DFT results

When a substitutional Ni impurity at the Co site in tetragonal TiRhCoIn (#119) (1 in every 8 substituted) is calculated with vdW-DF2 (remark: doubtful: it includes the strain energy of another functional's geometry), the substitution energy is -0.01 eV.
We ran hybrid DFT (HSE06) on a (110)-oriented surface of tetragonal Sc$_2$MoMn (#99) (8.5-Å-thick slab) and found that its work function is 3.57 eV.
We ran DFT-PBEsol on tetragonal Ni$_3$Pt$_5$Si$_4$ (#121) and found that its longitudinal speed of sound in a polycrystal is 4.734 km/s, its transverse speed of sound in a polycrystal is 1.971 km/s and its elastic Debye temperature is 274.4 K.
When monoclinic LuLi$_5$ (#12) is calculated with SOGGA, the formation energy is 0.12 eV per atom.
When a substitutional Zr impurity at the Hf site in tetragonal HfTiCu (#123) (1 in every 8 substituted) is calculated with DFT (r2SCAN), the lattice constant a is 3.068 Å, the lattice constant c is 10.79 Å, the mean distance from the doped site to its 12 nearest neighbours is 2.959 Å and the change in volume per atom is 0.275 %.
When a (010)-oriented surface of wurtzite-derived cadmium germanium nitride (13.7-Å-thick slab) is calculated with DFT (LDA), the theoretical band gap is 0.99 eV.
When a neutral Ta monovacancy in cubic TaMnRuGa (#216) (simulation box of 32 atoms) is calculated with PBEsol+DMFT, the largest lasting moment of a d shell in the paramagnet is 3.314 μB and the largest instantaneous moment of a d shell is 3.520 μB.
When a (110)-oriented surface of tetragonal ordered MgSe$_{0.5}$Te$_{0.5}$ (#123) (14.3-Å-thick slab) is calculated with DFT (r2SCAN), the electron affinity is 3.77 eV.
We ran DFT-PBEsol on a neutral Co vacancy in MgCoCrS4 (Imma) (28-atom cell) and found that its net spin moment of the cell is 9 μB and its largest spin moment on one atom is 2.279 μB.
We ran DFT (r2SCAN) on Ca2MnV2O8 (C2/m) and found that its volume is 11.7 Å³ per atom.
When monoclinic Na$_3$Li$_2$RuO$_4$ (#5) is calculated with SCAN+rVV10, the magnetic moment is 0.30 μB per atom.
When orthorhombic NiPt$_2$Ag$_5$ (#65) is calculated with DFT (r2SCAN), the formation energy is 0.06 eV per atom.
When a substitutional As impurity at the O site (site 1 of 4) in monoclinic CuZnP$_2$O$_7$ (#5) (1 in every 28 substituted) is calculated with BEEF-vdW (remark: doubtful: it includes the strain energy of another functional's geometry), the substitution energy is 4.59 eV.
We ran DFT-PBEsol on neutral Ca on the In site in orthorhombic CaInAlS$_4$ (#63) (28-atom supercell, referenced to the pure elements) and found that its formation energy is -1.56 eV.
When a (11-20)-oriented surface of rhombohedral Bi$_2$AsS (#166) (6.0-Å-thick slab) is calculated with HSE12s+SOC (remark: doubtful), the density of states within about 0.2 eV of the Fermi level is 0.346 states/eV per atom.
We ran hybrid DFT (HSE06) on a (11-20)-oriented surface of rhombohedral AuIn$_2$Sn$_2$Sb (#166) (8.1-Å-thick slab) (remark: doubtful: it includes the strain energy of another functional's geometry) and found that its surface energy is 0.38 J/m².
When a thin film exposing the (100) face of SrInN (film thickness ~10 Å, plane indexed on the ordered lattice) is calculated with rev-vdW-DF2, the density of states within about 0.2 eV of the Fermi level is 0.262 states/eV per atom.
When a neutral La monovacancy (next to 6 Te) in trigonal La$_3$Te$_2$S (#164) (simulation box of 24 atoms) is calculated with DFT-PBEsol, the density of states within about 0.4 eV of the Fermi level is 0.527 states/eV per atom.
When a 2D sheet of monoclinic gallium(I) chloride (GaCl) (#12) (1-layer) is calculated with rVV10, the hole mass (harmonic mean over directions) is 0.054 m_e.
We ran sX-LDA on the (001) surface of MgCuP (P4/nmm) (6.1 Å film) (remark: doubtful: it includes the strain energy of another functional's geometry) and found that its surface energy is 0.89 J/m².
We ran hybrid DFT (HSE06) on a (110)-oriented surface of orthorhombic Ca$_4$AuSnN$_2$ (#38) (4.3-Å-thick slab) (remark: doubtful: it includes the strain energy of another functional's geometry) and found that its surface energy is 0.84 J/m².
We ran DFT (LDA) on a thin film exposing the (100) face of Sc$_5$SiSe$_4$ (~9 Å thick ({310} of the parent cubic lattice), outermost Se replaced by Te) and found that its theoretical band gap is 0.00 eV.
When a neutral Ca-on-Ir antisite in CaMg4Ir (Pmma) (24-atom cell) is calculated with DFT (r2SCAN), the density of states within about 0.4 eV of the Fermi level is 0.539 states/eV per atom.
We ran DFT-PBEsol on a (001)-oriented surface of tetragonal CaMg$_4$Ag$_2$ (#136) (4.5-Å-thick slab) and found that its surface energy is 0.85 J/m².